Crystal & Symmetry & System & Theory & Quadrupole coupling eQVzz/h of ⁷³Ge [MHz] & Field-gradient asymmetry η & Net spin on the atom (in its Voronoi cell) [electrons] & Net s spin on the atom (in its PAW sphere) [electrons] & Net p spin on the atom (in its PAW sphere) [electrons] & Net d spin on the atom (in its PAW sphere) [electrons] \\
\hline
rutile GeO2 & P42/mnm & Sb on Ge's site next to a vacancy of Ge, charge -2, spin 1/2, about C1 symmetry, nucleus: Ge with 6 O at 1.85 to 1.91 Å, 1.91 Å from the atom with the most spin & HSE06 & 14.2 & 0.36 & -0.008 & -0.004 & -0.008 & -0.001 \\